Calculated properties

CrTi3HfN4 (Cm) was studied in HSE06 hybrid DFT (remark: doubtful: it includes the strain energy of another functional's geometry), where its formation enthalpy equals -1.47 eV atom⁻¹.

Within HSE06 hybrid DFT, Na2ThAg2Se4 (C2/m) is found to have a formation enthalpy of -1.18 eV atom⁻¹.

LuY3LaP5 (Cm) was studied in MACE-MPA-0 (machine-learned potential), where its formation enthalpy equals -1.59 eV atom⁻¹.

Within DFT (PBEsol), Au8Al3 (R-3c) is found to have a formation enthalpy of -0.31 eV atom⁻¹.

Within HSE06 hybrid DFT, Sn12CuAu6 (R-3) (remark: doubtful: it includes the strain energy of another functional's geometry) is found to have a formation enthalpy of -0.04 eV atom⁻¹.

ScPtIn2 (Cmcm) was studied in PET-MAD-S 1.6 (machine-learned potential), where its formation enthalpy equals -0.76 eV atom⁻¹.

AuNiMn6Ta4 (P-3m1) was studied in AM05 (remark: doubtful: it includes the strain energy of another functional's geometry), where its formation enthalpy equals -0.21 eV atom⁻¹.

Within r2SCAN+D3(BJ)-ATM, Y4TeSe2 (R-3m) is found to have a formation enthalpy of -1.62 eV atom⁻¹.

Within BEEF-vdW, CaMgTi2O6 (Pmn21) is found to have a formation enthalpy of -3.06 eV atom⁻¹.

Within DFT-LDA, W3Zr2HfN6 (P3) (remark: doubtful: it includes the strain energy of another functional's geometry) is found to have a formation enthalpy of -1.61 eV atom⁻¹.

Within r2SCAN meta-GGA, NiPtCu12 (P-1) is found to have a formation enthalpy of -0.03 eV atom⁻¹.

Within mBEEF, PdPtGe2 (Pmn21) (remark: doubtful: it includes the strain energy of another functional's geometry) is found to have a formation enthalpy of -0.59 eV atom⁻¹.

SrBa3SeTe3 (Amm2) was studied in PET-OMAD-S (machine-learned potential), where its formation enthalpy equals -1.80 eV atom⁻¹.

beta-silver gallate was studied in HSE06 hybrid DFT, where its formation enthalpy equals -1.24 eV atom⁻¹.

Within r2SCAN+SOC, In2AuPt2La3Mg (Amm2) (remark: doubtful: it includes the strain energy of another functional's geometry) is found to have a formation enthalpy of -0.98 eV atom⁻¹.

A 2D form of VMo3Se7Te (Cm) (layer count 1) was studied in rVV10, where its formation enthalpy equals -0.43 eV atom⁻¹.